* AgSiZr in P-6m2, no. 187: r2SCAN near-Fermi-level density of states (DOS, window half-width ≈ 0.2 eV) 0.497 states/eV per atom, average electron speed at the Fermi level 2.910 10⁵ m/s, Drude plasma energy ħω_p averaged over directions 2.600 eV, Drude plasma frequency for light polarized in the basal plane 2.288 eV, intraband plasma energy for polarisation parallel to the c axis 3.133 eV, mean ρ<sub>0</sub> × λ over crystal directions 22.41 10⁻¹⁶ Ω m²
* ZrNiAl-type HfPRu: r2SCAN (remark: doubtful: the average over energy may be far from the value at the Fermi level itself, and can even change the other way) near-Fermi-level density of states (DOS, window half-width ≈ 0.2 eV) 0.574 states/eV per atom
* AuIn<sub>3</sub>Ti<sub>4</sub> in P4/mmm, no. 123: WC near-Fermi-level density of states (DOS, window half-width ≈ 0.2 eV) 0.871 states/eV per atom
* CsCdBi in P4/nmm: HSE06 near-Fermi-level density of states (DOS, window half-width ≈ 0.2 eV) 0.068 states/eV per atom
* Al<sub>2</sub>Ga<sub>3</sub>Ru in R-3m, no. 166: PBEsol near-Fermi-level density of states (DOS, window half-width ≈ 0.2 eV) 0.494 states/eV per atom, Drude plasma energy ħω_p averaged over directions 5.098 eV, Drude plasma frequency for light polarized in the basal plane 5.627 eV, intraband plasma energy for polarisation parallel to the c axis 3.825 eV, mean ρ<sub>0</sub> × λ over crystal directions 10.88 10⁻¹⁶ Ω m², in-plane ρλ product 9.122 10⁻¹⁶ Ω m²
* LiPt<sub>5</sub> in P4/mmm, no. 123: PBEsol near-Fermi-level density of states (DOS, window half-width ≈ 0.2 eV) 1.371 states/eV per atom, Voigt–Reuss–Hill shear modulus 62.92 GPa, E<sub>Hill</sub> 164.6 GPa, stiffness matrix element C11 348.9 GPa, stiffness matrix element C12 91.47 GPa, stiffness matrix element C13 113.6 GPa
* WC-type MoP, (11-20)-plane biaxial strain: +3%: PBEsol near-Fermi-level density of states (DOS, window half-width ≈ 0.2 eV) 0.405 states/eV per atom, average electron speed at the Fermi level 6.079 10⁵ m/s, strain energy 36.88 meV/atom, mean biaxial stress (tension positive) 13.51 GPa
* Cr<sub>2</sub>Pd in P4/nmm, no. 129, at 2 GPa: HSE06 near-Fermi-level density of states (DOS, window half-width ≈ 0.2 eV) 0.518 states/eV per atom
* Ag<sub>4</sub>InY in F-43m, no. 216: PBEsol (remark: doubtful: the average over energy may be far from the value at the Fermi level itself, and can even change the other way) near-Fermi-level density of states (DOS, window half-width ≈ 0.2 eV) 0.135 states/eV per atom
* Hf<sub>2</sub>PtTe<sub>6</sub> in P-3m1, no. 164: LDA near-Fermi-level density of states (DOS, window half-width ≈ 0.2 eV) 0.288 states/eV per atom
* InNbSn in Cmcm, no. 63, lattice parameters set to ZrInSn values: r2SCAN near-Fermi-level density of states (DOS, window half-width ≈ 0.2 eV) 0.375 states/eV per atom
* Mo<sub>2</sub>Te<sub>6</sub>Ti in C2/m, no. 12: HSE06 (remark: doubtful) near-Fermi-level density of states (DOS, window half-width ≈ 0.2 eV) 0.217 states/eV per atom
* In<sub>3</sub>N<sub>4</sub>Ti in Pm, no. 6: HSE06 near-Fermi-level density of states (DOS, window half-width ≈ 0.2 eV) 0.297 states/eV per atom, Voigt–Reuss–Hill shear modulus 44.67 GPa, E<sub>Hill</sub> 120.7 GPa, Poisson's ratio (Hill) 0.351, polycrystalline longitudinal sound velocity 5.589 km/s, polycrystalline transverse sound velocity 2.675 km/s
* AgAl<sub>4</sub> in I4/mmm, no. 139, lattice parameters set to CuAl<sub>4</sub> values: WC near-Fermi-level density of states (DOS, window half-width ≈ 0.2 eV) 0.309 states/eV per atom
* Ta2Cr3Mn in R-3m: HSE06 near-Fermi-level density of states (DOS, window half-width ≈ 0.2 eV) 0.664 states/eV per atom
* AlCdPt<sub>2</sub> in P4/mmm, no. 123, lattice parameters set to Pt<sub>2</sub>CdZn values: r2SCAN near-Fermi-level density of states (DOS, window half-width ≈ 0.2 eV) 0.328 states/eV per atom, average electron speed at the Fermi level 6.931 10⁵ m/s, Drude plasma energy ħω_p averaged over directions 6.633 eV, Drude plasma frequency for light polarized in the basal plane 6.132 eV, intraband plasma energy for polarisation parallel to the c axis 7.536 eV, mean ρ<sub>0</sub> × λ over crystal directions 12.95 10⁻¹⁶ Ω m²
* GePd<sub>2</sub>Si in Pmc2<sub>1</sub>, no. 26: HSE06 near-Fermi-level density of states (DOS, window half-width ≈ 0.2 eV) 0.234 states/eV per atom
* Li2AuGa in F-43m: r2SCAN near-Fermi-level density of states (DOS, window half-width ≈ 0.2 eV) 0.284 states/eV per atom, average electron speed at the Fermi level 10.83 10⁵ m/s, Drude plasma energy ħω_p averaged over directions 7.845 eV, mean ρ<sub>0</sub> × λ over crystal directions 8.976 10⁻¹⁶ Ω m²
* Cu<sub>3</sub>S<sub>2</sub> in R32, no. 155, lattice parameters set to Pd<sub>3</sub>S<sub>2</sub> values: SCAN (remark: doubtful: the average over energy may be far from the value at the Fermi level itself, and can even change the other way) near-Fermi-level density of states (DOS, window half-width ≈ 0.2 eV) 1.016 states/eV per atom
* AlTa in P-6m2, no. 187: PBEsol near-Fermi-level density of states (DOS, window half-width ≈ 0.2 eV) 0.491 states/eV per atom, average electron speed at the Fermi level 5.912 10⁵ m/s, Voigt–Reuss–Hill shear modulus 96.41 GPa, E<sub>Hill</sub> 241.8 GPa, stiffness matrix element C11 284.7 GPa, stiffness matrix element C12 129.2 GPa
* AgNb<sub>2</sub>TaW<sub>4</sub> in C2/m, no. 12: rev-vdW-DF2 near-Fermi-level density of states (DOS, window half-width ≈ 0.2 eV) 0.772 states/eV per atom
* CoNbTa in Imma, no. 74, lattice parameters set to NbTaV values: r2SCAN+rVV10 near-Fermi-level density of states (DOS, window half-width ≈ 0.2 eV) 0.797 states/eV per atom, spin polarisation near the Fermi level 10.79 %, maximum atom-resolved spin moment 1.504 μ_B
* beta-BW in Cmcm, no. 63: r2SCAN near-Fermi-level density of states (DOS, window half-width ≈ 0.2 eV) 0.370 states/eV per atom, average electron speed at the Fermi level 7.031 10⁵ m/s
* AlCuIrTi in F-43m, no. 216: MS-B86bl near-Fermi-level density of states (DOS, window half-width ≈ 0.2 eV) 0.758 states/eV per atom, average electron speed at the Fermi level 3.076 10⁵ m/s
* CrMn<sub>3</sub>Mo<sub>2</sub> in R-3m, no. 166, (0001)-plane biaxial strain: +0.5%: r2SCAN near-Fermi-level density of states (DOS, window half-width ≈ 0.2 eV) 1.365 states/eV per atom, strain energy 0.874 meV/atom, mean biaxial stress (tension positive) 2.164 GPa
* Pd<sub>2</sub>Zn<sub>3</sub> in R-3m, no. 166: WC near-Fermi-level density of states (DOS, window half-width ≈ 0.2 eV) 0.196 states/eV per atom
* CaSiZn in C2/m, no. 12: PBEsol near-Fermi-level density of states (DOS, window half-width ≈ 0.2 eV) 0.295 states/eV per atom, Voigt–Reuss–Hill shear modulus 43.32 GPa, E<sub>Hill</sub> 106.6 GPa, Drude plasma energy ħω_p averaged over directions 3.053 eV, mean ρ<sub>0</sub> × λ over crystal directions 28.41 10⁻¹⁶ Ω m², Poisson's ratio (Hill) 0.230
* PbGe4C in P3m1: LDA near-Fermi-level density of states (DOS, window half-width ≈ 0.2 eV) 0.324 states/eV per atom
* AuMgPdY in F-43m, no. 216: MS2 near-Fermi-level density of states (DOS, window half-width ≈ 0.2 eV) 0.562 states/eV per atom, average electron speed at the Fermi level 6.939 10⁵ m/s
* As<sub>4</sub>CuZr<sub>2</sub> in P-4m2, no. 115, (001)-plane biaxial strain: +0.75%: LDA near-Fermi-level density of states (DOS, window half-width ≈ 0.2 eV) 0.259 states/eV per atom, strain energy 0.803 meV/atom, mean biaxial stress (tension positive) 1.159 GPa
* CHfN<sub>2</sub>Zr<sub>2</sub> in Immm, no. 71: HSE06 near-Fermi-level density of states (DOS, window half-width ≈ 0.2 eV) 0.216 states/eV per atom
* S<sub>3</sub>SeTaTi in P3m1, no. 156: r2SCAN near-Fermi-level density of states (DOS, window half-width ≈ 0.2 eV) 0.400 states/eV per atom